Relaxed structures from a DFT study of Au on Ta's site at the 1/2⟨111⟩ screw dislocation in Ta (Im-3m)

They can include metastable forms and reference structures, such as a clean host or a free molecule. Learned potentials proposed many of the starting structures, and made any amorphous part.

The defect in the dipole's cell (AuTa404), relaxed in PBEsol with the first 222 atoms held:
405
Lattice="20.1175 -20.9409 1.3583 20.1175 20.9409 -1.3583 0 0 8.5265" pbc="T T T"
Ta 20.804 17.443 -1.094
Ta 27.516 10.471 -0.531
Ta 23.479 8.151 -0.363
Ta 23.48 12.792 -0.355
Ta 19.458 5.823 -0.274
Ta 19.456 10.471 -0.34
Ta 19.476 1.164 -0.065
Ta 19.476 19.778 -0.01
Ta 15.485 -1.178 0.117
Ta 10.098 3.543 0.249
Ta 4.705 -1.177 0.336
Ta 30.211 5.833 0.265
Ta 11.452 -3.509 0.509
Ta 26.17 8.152 0.489
Ta 26.17 12.791 0.496
Ta 11.443 -8.153 0.598
Ta 18.118 8.146 0.607
Ta 22.138 10.472 0.596
Ta 8.746 1.156 0.714
Ta 4.737 3.485 0.741
Ta 22.137 5.828 0.661
Ta 22.138 15.115 0.682
Ta 18.129 3.491 0.756
Ta 7.401 -5.836 0.891
Ta 14.124 1.143 0.868
Ta 18.154 -1.172 1.024
Ta 32.905 5.837 1.008
Ta 18.167 -15.114 1.217
Ta 3.366 -3.504 1.169
Ta 7.351 -1.213 1.179
Ta 18.167 -10.471 1.303
Ta 14.141 -3.52 1.258
Ta 28.863 8.154 1.301
Ta 14.135 -12.79 1.402
Ta 14.135 -8.151 1.41
Ta 3.385 1.16 1.489
Ta 12.771 3.489 1.484
Ta 24.823 5.833 1.543
Ta 24.824 10.471 1.48
Ta 10.094 -10.47 1.628
Ta 10.095 -5.832 1.634
Ta 10.096 -1.192 1.639
Ta 16.785 5.818 1.579
Ta 20.797 8.15 1.568
Ta 20.796 12.794 1.581
Ta 24.825 15.109 1.56
Ta 20.803 3.499 1.711
Ta 20.804 17.443 1.748
Ta 16.803 1.158 1.829
Ta 20.829 -19.777 1.908
Ta 7.421 3.49 1.853
Ta 6.049 -3.521 2.023
Ta 16.822 -17.436 2.087
Ta 20.845 -15.119 2.147
Ta 16.823 -3.507 2.117
Ta 12.84 -1.213 2.105
Ta 31.56 8.154 2.078
Ta 16.825 -12.791 2.253
Ta 16.826 -8.151 2.261
Ta 2.035 -1.172 2.281
Ta 27.516 10.471 2.311
Ta 12.789 -10.47 2.43
Ta 12.789 -5.837 2.379
Ta 6.066 1.143 2.444
Ta 27.517 5.838 2.362
Ta 38.271 1.172 2.46
Ta 23.479 8.151 2.48
Ta 19.456 10.471 2.502
Ta 23.48 12.792 2.488
Ta 11.444 1.152 2.59
Ta 15.453 3.483 2.594
Ta 19.458 5.823 2.568
Ta 8.746 -8.153 2.663
Ta 8.739 -3.509 2.764
Ta 19.476 1.164 2.777
Ta 19.476 19.778 2.833
Ta 19.501 -17.442 2.993
Ta 15.485 -1.178 2.959
Ta 10.098 3.543 3.091
Ta 30.211 5.833 3.107
Ta 15.48 -15.108 3.181
Ta 19.509 -12.793 3.16
Ta 15.482 -5.833 3.197
Ta 4.705 -1.177 3.178
Ta 15.481 -10.47 3.261
Ta 26.17 8.152 3.331
Ta 26.17 12.791 3.339
Ta 11.443 -8.153 3.44
Ta 11.452 -3.509 3.352
Ta 18.118 8.146 3.449
Ta 22.138 10.472 3.438
Ta 22.137 5.828 3.503
Ta 22.138 15.115 3.524
Ta 8.746 1.156 3.556
Ta 4.737 3.485 3.583
Ta 18.129 3.491 3.598
Ta 7.401 -5.836 3.733
Ta 14.124 1.143 3.71
Ta 32.905 5.837 3.85
Ta 22.175 -17.45 3.944
Ta 18.154 -1.172 3.866
Ta 3.366 -3.504 4.011
Ta 7.351 -1.213 4.021
Ta 18.167 -15.114 4.059
Ta 18.167 -10.471 4.145
Ta 14.141 -3.52 4.1
Ta 28.863 8.154 4.143
Ta 14.135 -12.79 4.245
Ta 14.135 -8.151 4.252
Ta 3.385 1.16 4.331
Ta 12.771 3.489 4.326
Ta 24.824 10.471 4.322
Ta 16.785 5.818 4.422
Ta 24.823 5.833 4.386
Ta 20.797 8.15 4.41
Ta 20.796 12.794 4.423
Ta 24.825 15.109 4.402
Ta 10.094 -10.47 4.47
Ta 10.095 -5.832 4.476
Ta 10.096 -1.192 4.481
Ta 20.803 3.499 4.553
Ta 20.804 17.443 4.59
Ta 16.803 1.158 4.671
Ta 7.421 3.49 4.695
Ta 20.829 -19.777 4.751
Ta 16.822 -17.436 4.93
Ta 6.049 -3.521 4.865
Ta 12.84 -1.213 4.947
Ta 31.56 8.154 4.92
Ta 20.845 -15.119 4.989
Ta 16.823 -3.507 4.959
Ta 16.824 -12.791 5.095
Ta 16.826 -8.151 5.103
Ta 2.035 -1.172 5.123
Ta 12.789 -5.837 5.221
Ta 27.517 5.837 5.204
Ta 27.516 10.471 5.153
Ta 12.789 -10.47 5.272
Ta 6.066 1.143 5.286
Ta 38.271 1.172 5.302
Ta 23.479 8.151 5.322
Ta 19.456 10.471 5.344
Ta 23.48 12.792 5.33
Ta 11.444 1.152 5.432
Ta 15.453 3.483 5.436
Ta 19.458 5.823 5.41
Ta 8.746 -8.153 5.505
Ta 8.739 -3.509 5.606
Ta 19.476 1.164 5.619
Ta 19.476 19.778 5.675
Ta 19.501 -17.442 5.835
Ta 15.485 -1.178 5.801
Ta 10.098 3.543 5.934
Ta 30.211 5.833 5.949
Ta 15.48 -15.108 6.023
Ta 19.509 -12.793 6.002
Ta 15.482 -5.833 6.039
Ta 4.705 -1.177 6.02
Ta 15.481 -10.47 6.103
Ta 11.452 -3.509 6.194
Ta 26.17 8.152 6.173
Ta 26.17 12.791 6.181
Ta 11.443 -8.153 6.282
Ta 22.137 5.828 6.345
Ta 18.118 8.146 6.291
Ta 22.138 10.472 6.28
Ta 8.746 1.156 6.398
Ta 4.736 3.485 6.425
Ta 18.129 3.491 6.441
Ta 22.138 15.115 6.365
Ta 7.401 -5.836 6.575
Ta 14.124 1.143 6.553
Ta 18.154 -1.172 6.708
Ta 32.905 5.837 6.692
Ta 22.175 -17.45 6.786
Ta 18.167 -15.114 6.901
Ta 3.366 -3.504 6.854
Ta 14.141 -3.52 6.942
Ta 7.351 -1.213 6.863
Ta 18.167 -10.471 6.987
Ta 28.863 8.154 6.985
Ta 14.135 -12.79 7.087
Ta 14.135 -8.151 7.094
Ta 3.385 1.16 7.173
Ta 12.771 3.489 7.168
Ta 24.823 5.833 7.227
Ta 24.824 10.471 7.163
Ta 24.825 15.109 7.244
Ta 10.094 -10.47 7.313
Ta 10.095 -5.832 7.318
Ta 10.096 -1.192 7.323
Ta 16.785 5.818 7.263
Ta 20.797 8.15 7.252
Ta 20.796 12.794 7.264
Ta 20.803 3.499 7.395
Ta 16.803 1.158 7.513
Ta 7.421 3.49 7.536
Ta 20.829 -19.777 7.593
Ta 6.049 -3.521 7.707
Ta 16.822 -17.436 7.772
Ta 20.845 -15.119 7.831
Ta 16.823 -3.507 7.802
Ta 12.839 -1.213 7.789
Ta 31.56 8.154 7.762
Ta 16.824 -12.791 7.938
Ta 16.826 -8.151 7.946
Ta 2.035 -1.172 7.965
Ta 27.517 5.838 8.046
Ta 12.789 -10.47 8.114
Ta 12.789 -5.837 8.063
Ta 6.066 1.143 8.128
Ta 38.271 1.173 8.144
Ta 8.746 -8.153 8.347
Ta 11.444 1.152 8.274
Ta 15.453 3.483 8.277
Ta 8.739 -3.509 8.448
Ta 19.501 -17.442 8.678
Ta 19.508 -12.793 8.845
Ta 15.48 -15.108 8.865
Ta 15.481 -10.47 8.946
Ta 15.482 -5.833 8.882
Ta 22.175 -17.45 9.629
Ta 11.426 10.479 -0.602
Ta 15.444 8.144 -0.407
Ta 15.442 12.797 -0.392
Ta 23.482 3.508 -0.218
Ta 19.459 15.121 -0.249
Ta 34.257 3.521 -0.125
Ta 6.075 5.814 -0.017
Ta 30.208 1.197 0.264
Ta 10.094 8.146 0.265
Ta 27.523 -3.472 0.419
Ta 36.918 -1.16 0.407
Ta 14.114 5.817 0.529
Ta 14.103 10.47 0.477
Ta 27.513 -8.19 0.555
Ta 26.165 3.521 0.64
Ta 18.119 12.797 0.619
Ta 32.955 1.211 0.722
Ta 31.578 -5.833 0.817
Ta 18.129 17.452 0.795
Ta 22.154 1.172 0.875
Ta 26.18 -1.136 1.044
Ta 22.183 -3.492 1.142
Ta 31.55 -1.178 1.132
Ta 8.749 5.826 1.105
Ta 18.171 -5.827 1.239
Ta 35.565 -3.485 1.151
Ta 22.187 -12.796 1.278
Ta 22.192 -8.141 1.29
Ta 26.194 -10.482 1.43
Ta 26.203 -5.818 1.367
Ta 28.853 3.512 1.39
Ta 12.771 8.144 1.367
Ta 12.764 12.8 1.378
Ta 16.778 10.473 1.514
Ta 30.216 -8.164 1.643
Ta 35.6 1.176 1.561
Ta 16.783 15.125 1.603
Ta 30.21 -3.532 1.653
Ta 24.823 1.179 1.785
Ta 34.236 -5.817 1.919
Ta 20.832 -1.164 1.964
Ta 31.566 3.508 1.978
Ta 24.868 -3.493 2.142
Ta 20.851 -10.469 2.238
Ta 20.849 -5.82 2.174
Ta 28.859 -1.168 2.178
Ta 11.441 5.824 2.25
Ta 11.436 10.463 2.247
Ta 24.862 -12.799 2.294
Ta 24.873 -8.136 2.3
Ta 34.229 -1.148 2.284
Ta 15.445 8.143 2.435
Ta 28.873 -10.463 2.501
Ta 28.873 -5.826 2.512
Ta 15.437 12.801 2.45
Ta 27.468 1.216 2.634
Ta 23.482 3.508 2.623
Ta 19.46 15.12 2.592
Ta 34.256 3.52 2.717
Ta 6.075 5.814 2.826
Ta 32.88 -3.503 2.88
Ta 23.505 -1.161 2.912
Ta 19.504 -3.498 3.03
Ta 23.519 -15.124 3.135
Ta 30.206 1.194 3.106
Ta 10.092 8.147 3.107
Ta 23.526 -10.467 3.227
Ta 19.51 -8.149 3.172
Ta 23.517 -5.816 3.167
Ta 36.918 -1.16 3.249
Ta 27.539 -3.501 3.251
Ta 14.106 10.473 3.319
Ta 27.537 -12.795 3.364
Ta 27.542 -8.136 3.379
Ta 14.115 5.814 3.372
Ta 26.166 3.524 3.483
Ta 18.118 12.797 3.462
Ta 32.956 1.215 3.565
Ta 18.129 17.451 3.637
Ta 31.55 -5.828 3.656
Ta 22.151 1.173 3.717
Ta 26.183 -1.136 3.882
Ta 8.749 5.826 3.947
Ta 22.185 -3.489 3.984
Ta 35.563 -3.485 3.995
Ta 31.553 -1.162 3.979
Ta 22.187 -12.795 4.121
Ta 22.195 -8.143 4.134
Ta 18.17 -5.827 4.081
Ta 26.199 -5.811 4.197
Ta 28.854 3.512 4.231
Ta 12.772 8.144 4.207
Ta 12.761 12.803 4.231
Ta 26.196 -10.476 4.264
Ta 35.602 1.178 4.404
Ta 16.779 10.471 4.355
Ta 16.783 15.125 4.446
Ta 30.205 -8.136 4.483
Ta 30.2 -3.548 4.496
Ta 24.821 1.181 4.622
Ta 34.235 -5.815 4.753
Ta 20.832 -1.165 4.806
Ta 31.568 3.512 4.821
Ta 20.851 -5.821 5.017
Ta 24.857 -3.488 4.99
Ta 28.869 -1.159 5.022
Ta 24.863 -12.798 5.134
Ta 20.851 -10.468 5.08
Ta 34.234 -1.147 5.127
Ta 11.441 5.824 5.092
Ta 11.438 10.459 5.081
Ta 24.872 -8.134 5.153
Ta 28.877 -10.46 5.348
Ta 28.858 -5.826 5.321
Ta 15.444 8.142 5.278
Ta 15.44 12.801 5.292
Ta 19.457 15.121 5.435
Ta 27.466 1.213 5.475
Ta 23.483 3.505 5.467
Ta 34.258 3.522 5.56
Ta 32.875 -3.502 5.726
Ta 6.076 5.815 5.668
Ta 23.508 -1.159 5.754
Ta 19.503 -3.498 5.873
Ta 30.204 1.202 5.948
Ta 23.521 -15.122 5.977
Ta 19.509 -8.148 6.016
Ta 23.517 -5.815 6
Ta 10.092 8.144 5.951
Ta 23.529 -10.468 6.069
Ta 27.526 -3.47 6.086
Ta 36.918 -1.16 6.092
Ta 27.535 -12.794 6.206
Ta 27.533 -8.157 6.22
Ta 14.115 5.814 6.213
Ta 14.108 10.47 6.161
Ta 26.166 3.521 6.325
Ta 18.117 12.797 6.304
Ta 32.955 1.216 6.405
Ta 31.545 -5.83 6.487
Ta 18.127 17.451 6.48
Ta 22.151 1.171 6.56
Ta 26.192 -1.151 6.73
Ta 22.183 -3.489 6.828
Ta 35.563 -3.487 6.837
Ta 31.559 -1.154 6.815
Ta 8.749 5.825 6.789
Ta 18.17 -5.827 6.923
Ta 22.187 -12.794 6.963
Ta 22.191 -8.145 6.975
Ta 26.179 -5.813 7.036
Ta 26.205 -10.459 7.113
Ta 28.852 3.513 7.075
Ta 12.772 8.145 7.054
Ta 12.761 12.799 7.066
Ta 35.601 1.177 7.247
Ta 16.779 10.472 7.197
Ta 30.233 -8.191 7.309
Ta 30.225 -3.519 7.324
Ta 16.779 15.124 7.285
Ta 24.82 1.178 7.465
Ta 34.211 -5.816 7.598
Ta 20.831 -1.165 7.649
Ta 31.566 3.51 7.663
Ta 24.87 -3.49 7.831
Ta 20.851 -10.469 7.923
Ta 20.855 -5.822 7.862
Ta 28.87 -1.165 7.869
Ta 11.44 5.825 7.933
Ta 24.862 -12.797 7.974
Ta 24.873 -8.137 7.991
Ta 34.235 -1.147 7.968
Ta 28.875 -10.466 8.188
Au 28.87 -5.863 8.186
Ta 27.468 1.213 8.318
Ta 32.871 -3.503 8.567
Ta 23.505 -1.161 8.597
Ta 19.505 -3.498 8.714
Ta 23.519 -15.124 8.82
Ta 23.542 -5.816 8.846
Ta 23.524 -10.47 8.912
Ta 19.511 -8.148 8.857
Ta 27.535 -12.799 9.047

The defect in the dipole's cell (AuTa404), relaxed in PBEsol with the first 222 atoms held:
405
Lattice="20.1175 -20.9409 1.3583 20.1175 20.9409 -1.3583 0 0 8.5265" pbc="T T T"
Ta 20.804 17.443 -1.094
Ta 27.516 10.471 -0.531
Ta 15.443 8.143 -0.408
Ta 23.479 8.151 -0.363
Ta 15.443 12.799 -0.393
Ta 23.48 12.792 -0.355
Ta 19.458 5.823 -0.274
Ta 19.456 10.471 -0.34
Ta 23.482 3.508 -0.218
Ta 19.46 15.12 -0.248
Ta 19.476 1.164 -0.065
Ta 19.476 19.778 -0.01
Ta 10.098 3.543 0.249
Ta 4.705 -1.177 0.336
Ta 30.21 1.193 0.26
Ta 30.211 5.833 0.265
Ta 36.921 -1.159 0.41
Ta 11.452 -3.509 0.509
Ta 14.115 5.815 0.529
Ta 26.17 8.152 0.489
Ta 14.104 10.471 0.475
Ta 26.17 12.791 0.496
Ta 26.166 3.521 0.641
Ta 18.118 8.146 0.607
Ta 22.138 10.472 0.596
Ta 18.118 12.797 0.62
Ta 8.746 1.156 0.714
Ta 32.955 1.214 0.72
Ta 22.137 5.828 0.661
Ta 22.138 15.115 0.682
Ta 31.557 -5.825 0.795
Ta 18.129 3.491 0.756
Ta 18.13 17.451 0.797
Ta 7.401 -5.836 0.891
Ta 14.124 1.143 0.868
Ta 22.152 1.173 0.875
Ta 3.366 -3.504 1.169
Ta 35.57 -3.484 1.158
Ta 7.351 -1.213 1.179
Ta 31.56 -1.156 1.185
Ta 28.863 8.154 1.301
Ta 28.854 3.51 1.389
Ta 12.771 8.145 1.365
Ta 12.771 12.797 1.38
Ta 12.771 3.489 1.484
Ta 24.823 5.833 1.543
Ta 16.779 10.472 1.513
Ta 24.824 10.471 1.48
Ta 10.095 -5.832 1.634
Ta 30.208 -3.543 1.65
Ta 10.096 -1.192 1.639
Ta 16.785 5.818 1.579
Ta 20.797 8.15 1.568
Ta 20.796 12.794 1.581
Ta 16.786 15.125 1.607
Ta 24.825 15.109 1.56
Ta 20.803 3.499 1.711
Ta 20.804 17.443 1.748
Ta 16.803 1.158 1.829
Ta 24.821 1.179 1.782
Ta 34.231 -5.815 1.916
Ta 6.049 -3.521 2.023
Ta 31.567 3.509 1.977
Ta 12.84 -1.213 2.105
Ta 28.862 -1.151 2.151
Ta 11.442 5.825 2.249
Ta 2.035 -1.172 2.281
Ta 34.24 -1.143 2.297
Ta 27.516 10.471 2.311
Ta 27.517 5.838 2.362
Ta 15.443 8.143 2.435
Ta 15.443 12.799 2.449
Ta 23.479 8.151 2.48
Ta 19.456 10.471 2.502
Ta 23.48 12.792 2.488
Ta 11.444 1.152 2.59
Ta 27.466 1.213 2.636
Ta 15.453 3.483 2.594
Ta 23.482 3.508 2.624
Ta 19.458 5.823 2.568
Ta 19.46 15.12 2.594
Ta 8.746 -8.153 2.663
Ta 8.739 -3.509 2.764
Ta 19.476 1.164 2.777
Ta 19.476 19.778 2.833
Ta 32.885 -3.49 2.888
Ta 30.21 1.193 3.102
Ta 10.098 3.543 3.091
Ta 30.211 5.833 3.107
Ta 4.705 -1.177 3.178
Ta 36.921 -1.159 3.252
Ta 26.17 8.152 3.331
Ta 14.104 10.471 3.317
Ta 26.17 12.791 3.339
Ta 11.452 -3.509 3.352
Ta 14.115 5.815 3.371
Ta 18.118 8.146 3.449
Ta 22.138 10.472 3.438
Ta 26.166 3.521 3.483
Ta 22.137 5.828 3.503
Ta 18.118 12.796 3.462
Ta 22.138 15.115 3.524
Ta 31.557 -5.825 3.637
Ta 8.746 1.156 3.556
Ta 32.955 1.214 3.562
Ta 18.129 3.491 3.598
Ta 18.13 17.451 3.639
Ta 7.401 -5.836 3.733
Ta 14.124 1.143 3.71
Ta 22.152 1.173 3.717
Ta 3.366 -3.504 4.011
Ta 35.569 -3.484 4
Ta 7.351 -1.213 4.021
Ta 31.56 -1.156 4.027
Ta 28.863 8.154 4.143
Ta 28.854 3.51 4.232
Ta 12.771 8.145 4.207
Ta 12.771 12.797 4.222
Ta 12.771 3.489 4.326
Ta 24.824 10.471 4.322
Ta 16.785 5.818 4.422
Ta 24.823 5.833 4.386
Ta 20.797 8.15 4.41
Ta 16.779 10.472 4.355
Ta 20.796 12.794 4.423
Ta 16.786 15.125 4.449
Ta 24.825 15.109 4.402
Ta 10.095 -5.832 4.476
Ta 30.208 -3.543 4.492
Ta 10.096 -1.192 4.481
Ta 24.821 1.179 4.624
Ta 20.803 3.499 4.553
Ta 20.804 17.443 4.59
Ta 16.803 1.158 4.671
Ta 34.231 -5.815 4.759
Ta 31.567 3.509 4.819
Ta 6.049 -3.521 4.865
Ta 12.84 -1.213 4.947
Ta 28.862 -1.152 4.993
Ta 2.035 -1.172 5.123
Ta 34.24 -1.143 5.139
Ta 11.441 5.825 5.091
Ta 27.517 5.837 5.204
Ta 27.516 10.471 5.153
Ta 15.443 8.143 5.277
Ta 23.479 8.151 5.322
Ta 19.456 10.471 5.344
Ta 15.443 12.799 5.292
Ta 23.48 12.792 5.33
Ta 11.444 1.152 5.432
Ta 15.453 3.483 5.436
Ta 19.458 5.823 5.41
Ta 19.46 15.12 5.436
Ta 8.746 -8.153 5.505
Ta 27.466 1.213 5.478
Ta 23.482 3.508 5.466
Ta 8.739 -3.509 5.606
Ta 19.476 1.164 5.619
Ta 32.885 -3.489 5.73
Ta 19.476 19.778 5.675
Ta 30.21 1.193 5.944
Ta 10.098 3.543 5.934
Ta 30.211 5.833 5.949
Ta 4.705 -1.177 6.02
Ta 36.921 -1.159 6.094
Ta 11.452 -3.509 6.194
Ta 14.115 5.815 6.213
Ta 26.17 8.152 6.173
Ta 14.104 10.471 6.159
Ta 26.17 12.791 6.181
Ta 26.166 3.521 6.325
Ta 22.137 5.828 6.345
Ta 18.118 8.146 6.291
Ta 22.138 10.472 6.28
Ta 18.118 12.796 6.304
Ta 8.746 1.156 6.398
Ta 32.955 1.214 6.405
Ta 18.129 3.491 6.441
Ta 22.138 15.115 6.365
Ta 31.557 -5.825 6.479
Ta 18.13 17.451 6.481
Ta 7.401 -5.836 6.575
Ta 14.124 1.143 6.553
Ta 22.152 1.173 6.559
Ta 35.569 -3.484 6.842
Ta 3.366 -3.504 6.854
Ta 7.351 -1.213 6.863
Ta 31.56 -1.156 6.869
Ta 12.771 8.145 7.049
Ta 28.863 8.154 6.985
Ta 28.854 3.51 7.073
Ta 12.771 12.797 7.063
Ta 12.771 3.489 7.168
Ta 24.823 5.833 7.227
Ta 16.779 10.472 7.197
Ta 24.824 10.471 7.163
Ta 24.825 15.109 7.244
Ta 10.095 -5.832 7.318
Ta 30.208 -3.543 7.334
Ta 10.096 -1.192 7.323
Ta 16.785 5.818 7.263
Ta 20.797 8.15 7.252
Ta 20.796 12.794 7.264
Ta 16.786 15.125 7.291
Ta 20.803 3.499 7.395
Ta 16.803 1.158 7.513
Ta 24.821 1.179 7.466
Ta 34.231 -5.815 7.6
Ta 6.049 -3.521 7.707
Ta 31.567 3.509 7.661
Ta 12.839 -1.213 7.789
Ta 28.862 -1.152 7.835
Ta 11.442 5.825 7.933
Ta 2.035 -1.172 7.965
Ta 34.24 -1.143 7.981
Ta 27.517 5.838 8.046
Ta 8.746 -8.153 8.347
Ta 11.444 1.152 8.274
Ta 27.466 1.213 8.32
Ta 15.453 3.483 8.277
Ta 8.739 -3.509 8.448
Ta 32.885 -3.489 8.572
Ta 11.43 10.471 -0.602
Ta 34.257 3.521 -0.124
Ta 6.073 5.82 -0.015
Ta 15.485 -1.179 0.117
Ta 10.095 8.146 0.263
Ta 27.536 -3.489 0.415
Ta 27.528 -8.146 0.532
Ta 11.442 -8.153 0.598
Ta 4.735 3.487 0.743
Ta 18.155 -1.172 1.025
Ta 26.182 -1.142 1.03
Ta 32.906 5.838 1.008
Ta 22.174 -3.496 1.145
Ta 8.748 5.825 1.104
Ta 18.163 -15.12 1.212
Ta 18.165 -5.821 1.233
Ta 22.181 -12.786 1.277
Ta 18.178 -10.471 1.3
Ta 22.182 -8.155 1.29
Ta 14.14 -3.521 1.258
Ta 14.139 -12.79 1.402
Ta 26.207 -10.47 1.415
Ta 14.139 -8.15 1.41
Ta 26.19 -5.819 1.371
Ta 3.385 1.159 1.489
Ta 10.094 -10.47 1.63
Ta 30.212 -8.145 1.636
Ta 35.602 1.18 1.563
Ta 20.83 -19.774 1.909
Ta 7.421 3.49 1.854
Ta 20.83 -1.166 1.964
Ta 16.823 -17.435 2.087
Ta 16.824 -3.508 2.117
Ta 24.852 -3.485 2.148
Ta 31.559 8.155 2.079
Ta 20.845 -15.108 2.153
Ta 20.847 -10.47 2.217
Ta 20.847 -5.833 2.179
Ta 11.428 10.471 2.24
Ta 16.834 -12.784 2.257
Ta 24.852 -12.791 2.297
Ta 16.836 -8.158 2.266
Ta 24.852 -8.15 2.311
Ta 12.792 -10.47 2.429
Ta 12.79 -5.838 2.379
Ta 6.065 1.144 2.444
Ta 28.874 -10.471 2.498
Ta 28.863 -5.825 2.492
Ta 38.272 1.173 2.46
Ta 34.257 3.523 2.719
Ta 6.076 5.817 2.827
Ta 23.502 -1.157 2.912
Ta 19.501 -17.438 2.994
Ta 19.503 -3.503 3.03
Ta 15.486 -1.181 2.96
Ta 23.523 -15.129 3.133
Ta 10.094 8.146 3.105
Ta 15.484 -15.106 3.18
Ta 19.504 -12.799 3.156
Ta 23.528 -10.47 3.226
Ta 19.505 -8.144 3.168
Ta 15.485 -5.835 3.197
Ta 23.525 -5.811 3.159
Ta 15.475 -10.47 3.259
Ta 27.535 -3.488 3.257
Ta 27.533 -12.795 3.362
Ta 11.442 -8.154 3.441
Ta 27.532 -8.146 3.376
Ta 4.735 3.489 3.588
Ta 32.906 5.838 3.85
Ta 22.173 -17.448 3.947
Ta 18.155 -1.173 3.866
Ta 26.182 -1.142 3.872
Ta 8.748 5.827 3.946
Ta 22.174 -3.492 3.987
Ta 18.174 -15.101 4.062
Ta 22.204 -12.826 4.104
Ta 18.135 -10.471 4.131
Ta 22.205 -8.114 4.117
Ta 18.175 -5.841 4.083
Ta 14.141 -3.522 4.101
Ta 14.137 -12.79 4.245
Ta 26.192 -5.816 4.213
Ta 26.188 -10.471 4.264
Ta 14.137 -8.15 4.253
Ta 3.385 1.161 4.331
Ta 35.601 1.178 4.406
Ta 10.094 -10.47 4.47
Ta 30.211 -8.145 4.478
Ta 7.421 3.492 4.695
Ta 20.83 -19.775 4.751
Ta 20.83 -1.166 4.807
Ta 16.824 -17.434 4.927
Ta 31.561 8.154 4.92
Ta 20.845 -15.108 4.99
Ta 20.846 -5.834 5.017
Ta 16.826 -3.51 4.956
Ta 24.852 -3.486 4.994
Ta 16.836 -12.784 5.096
Ta 24.854 -12.794 5.134
Au 20.856 -10.47 5.082
Ta 16.836 -8.157 5.104
Ta 24.853 -8.148 5.148
Ta 11.43 10.471 5.084
Ta 12.79 -5.837 5.221
Ta 12.792 -10.47 5.275
Ta 28.87 -10.47 5.336
Ta 28.863 -5.826 5.335
Ta 6.065 1.145 5.287
Ta 38.271 1.172 5.302
Ta 34.257 3.521 5.56
Ta 6.072 5.817 5.668
Ta 19.503 -17.441 5.836
Ta 15.485 -1.179 5.803
Ta 23.502 -1.158 5.754
Ta 19.504 -3.5 5.872
Ta 10.095 8.146 5.947
Ta 15.481 -15.105 6.021
Ta 23.513 -15.112 5.978
Ta 19.492 -12.822 6.017
Ta 19.492 -8.122 6.031
Ta 15.482 -5.836 6.038
Ta 23.513 -5.829 6.004
Ta 15.496 -10.47 6.101
Ta 23.562 -10.472 6.09
Ta 27.535 -3.49 6.099
Ta 27.533 -12.798 6.202
Ta 27.532 -8.143 6.216
Ta 11.444 -8.153 6.282
Ta 4.736 3.486 6.427
Ta 18.154 -1.172 6.708
Ta 26.181 -1.144 6.715
Ta 32.907 5.837 6.692
Ta 22.175 -17.447 6.788
Ta 22.176 -3.493 6.828
Ta 8.747 5.827 6.789
Ta 18.164 -15.12 6.905
Ta 18.166 -5.822 6.925
Ta 14.141 -3.519 6.942
Ta 22.189 -12.8 6.967
Ta 18.162 -10.472 6.992
Ta 22.191 -8.141 6.979
Ta 14.139 -12.788 7.087
Ta 26.209 -10.47 7.11
Ta 14.138 -8.153 7.094
Ta 26.188 -5.816 7.054
Ta 3.385 1.16 7.173
Ta 35.601 1.178 7.247
Ta 10.097 -10.47 7.313
Ta 30.211 -8.145 7.32
Ta 7.422 3.491 7.538
Ta 20.829 -19.775 7.594
Ta 20.829 -1.165 7.649
Ta 16.823 -17.434 7.773
Ta 20.845 -15.106 7.829
Ta 16.824 -3.509 7.803
Ta 24.853 -3.483 7.833
Ta 31.559 8.153 7.762
Ta 16.836 -12.785 7.933
Ta 20.847 -10.471 7.947
Ta 16.837 -8.156 7.941
Ta 20.847 -5.835 7.855
Ta 24.852 -12.793 7.971
Ta 24.852 -8.148 7.986
Ta 12.79 -10.47 8.115
Ta 12.791 -5.837 8.063
Ta 6.065 1.144 8.128
Ta 38.272 1.172 8.145
Ta 28.873 -10.471 8.182
Ta 28.863 -5.826 8.177
Ta 23.502 -1.157 8.596
Ta 19.504 -17.439 8.678
Ta 19.505 -3.502 8.714
Ta 23.523 -15.129 8.827
Ta 19.514 -12.782 8.847
Ta 15.483 -15.104 8.864
Ta 23.515 -10.471 8.916
Ta 19.514 -8.16 8.86
Ta 15.485 -5.837 8.882
Ta 23.524 -5.812 8.853
Ta 27.528 -12.795 9.045
Ta 15.473 -10.471 8.952
Ta 22.173 -17.444 9.631
